Within HSE06, ZrGeO4 in Cmmm (-0.8% biaxial strain in the (010) plane) is found to have a lattice parameter a of 6.453 Å, a lattice parameter b of 6.676 Å, a c of 3.035 Å, a theoretical density of 5.788 g/cm³, an average nearest-neighbor distance of 1.919 Å and a shortest Ge–neighbor distance in the first coordination shell of 1.859 Å.
Within r2SCAN+D3(BJ), TiSnS₂Se₂ in Pm (at 6 gigapascals) is found to have a lattice parameter a of 5.480 Å, a lattice parameter b of 3.528 Å, a c of 6.268 Å, a theoretical density of 5.326 g/cm³, an average nearest-neighbor distance of 2.480 Å and a shortest Sn–neighbor distance in the first coordination shell of 2.526 Å.